Formula & Case & Method & Remark & Result \\
\hline
a free-standing (0001) film of 4 cation layers cut from wurtzite (P63mc) AlN & bare, faces named by its polarization as cut & r²SCAN+rVV10 & not checked against measurements; the film left that phase as it relaxed, and what it became depends on the search & mean M–(μ_3-N) bond distance on the face with negative bound charge 1.79 Å; average Bader charge of N bonded to 3 cations at the negative polar face -2.40 e \\
a free-standing (0001) film of 2 cation layers cut from wurtzite (P63mc) GaN & bare, faces named by its polarization as cut & r²SCAN+rVV10 & not checked against measurements; the film left that phase as it relaxed, and what it became depends on the search & mean d(M–N_3c) at the P⁺ surface 1.84 Å; avg. Bader charge of N (CN = 3, +P surface) -1.64 e \\